First-principles data

Within r2SCAN-L, CsRbHg2Bi2 in P4mm is found to have a density of states within about 0.2 eV of the Fermi level of 0.411 states/eV per atom. HfTiGeSi₃ in C2 was studied in PET-OMat-S (machine-learned potential), where its shear modulus (Hill average) equals 88.54 GPa, its Young's modulus (Hill average) equals 215.9 GPa, its Poisson's ratio (Hill average) equals 0.219, its longitudinal speed of sound in a polycrystal equals 6.045 km/s, its transverse speed of sound in a polycrystal equals 3.625 km/s and its elastic Debye temperature equals 476.4 K. Within PET-OMat-S (machine-learned potential), LaSc₂Ga₂ in I4/mmm is found to have a shear modulus (Hill average) of 32.60 GPa, a Young's modulus (Hill average) of 83.05 GPa, an elastic constant C11 of 82.81 GPa, an elastic constant C12 of 48.30 GPa, an elastic constant C13 of 44.37 GPa and an elastic constant C33 of 115.2 GPa. Sr2Pd in Fm-3m was studied in N12, where its bulk modulus equals 27 GPa. Ge5SSeTe3 in R3m was studied in MACE-MPA-0 (machine-learned potential) (remark: doubtful: it relaxed to a cell whose proportions differ from the given one's by over 8%), where its formation energy equals -0.10 eV per atom. Rb₄Se₃S in P3m1 was studied in DFT-PBEsol, where its calculated smallest direct gap equals 1.106 eV. Cs3F2Br in P-3m1 (-1.5% biaxial strain in the (10-10) plane) was studied in DFT-PBEsol, where its volume equals 31.3 Å³ per atom. Within DFT-HSE06, RbIrTe₂ in P6₃/mmc (at the lattice parameters of CsIrTe₂) is found to have a calculated band gap of 1.47 eV. Within HSE06+BSE, TiGeO₄ in C2/m is found to have a binding energy of the lowest direct exciton of 0.792 eV, an energy of the lowest bright exciton of 4.263 eV and a refractive index at 589 nm with excitons of 2.302. Cu₂ZnSnS₃Se in P1 was studied in HSEsol, where its volume equals 20.2 Å³ per atom. GaAl3N2As2 in P3m1 (on the lattice of GaAl3N2P2) was studied in DFT-r2SCAN (remark: without LO-TO splitting), where its highest zone-center phonon frequency equals 739 cm⁻¹. Within MACE-MPA-0 (machine-learned potential), W₂Ni in I4/mcm is found to have a lowest optical phonon at the zone centre (negative if imaginary) of 77.20 cm⁻¹.